Computed values

aqueous cleavage of the Si-C bond of Si(OH)2-CH2 in the ring Si(OH)2CH2(SiH2CH2) (a cluster model of SiC or SiCO) by F⁻, associative attack at 1 molar etchant, with 3 more water molecules included explicitly
functional: PBE0-D3(BJ)/SMD//B3LYP-D4
remark: this method missed its lab check
Δ‡G at 25 °C (greatest increase from the reactants or any preceding local minimum): 73.6 kJ/mol
log₁₀(k_TST/s⁻¹) per bond (25 °C, [etchant] = 1 M): -0.1

wet-etch step in which HCl in water breaks the Ga-As bond of the GaAs cluster model Ga(OH)₂(H₂O)-AsH₂, 3 more waters included explicitly, 1 mol dm⁻³ etchant with its components already associated, metal first takes up the new ligand
functional: DLPNO-CCSD(T)/CBS//B3LYP-D4 plus ωB97M-V/SMD solvation
remark: this method missed its lab check; the metal has fewer neighbors than in many solids, so may react far more easily than its film; the metal may hold too few waters; ωB97M-V's barriers on metals are below measured ones
Δ‡G at 25 °C (greatest increase from the reactants or any preceding local minimum): 87.1 kJ/mol
log₁₀(k_TST/s⁻¹) per bond (25 °C, [preassociated etchant] = 1 M): -2.5

wet-etch step in which H₃PO₄ in water breaks the Sn-O bond of the SnO₂ cluster model Sn(OH)₃-OSn(OH)₃, plus 3 explicit H2O, etchant conc. 1 M, route beginning with attachment of the incoming group to the metal
functional: r2SCAN-D4/SMD//B3LYP-D4
remark: this method missed its lab check; the metal has fewer neighbors than in many solids, so may react far more easily than its film; the metal may hold too few waters; ωB97M-V's barriers on metals are below measured ones; forms with a further bridge, which can be much lower, were left out
Δ‡G at 25 °C (greatest increase from the reactants or any preceding local minimum): 47.9 kJ/mol
log₁₀(k_TST/s⁻¹) per bond (25 °C, [etchant] = 1 M): 4.4

aqueous etching reaction in which HF acts with H₃PO₄ to split the Si–N bond of Si(OH)F₂-NHSiH₃ (a model cluster for Si3N4), extra explicit H2O: 3, etchant: 1 mol/L, preassociated, mechanism: associative, path: alternative to lowest found
functional: ωB97M-V/C-PCM//B3LYP-D4
remark: this method missed its lab check; rough, as a constrained structure stands in for a saddle; ωB97M-V's Si-N barriers are far below those from measured etch rates
Δ‡G at 25 °C (greatest increase from the reactants or any preceding local minimum): 53.3 kJ/mol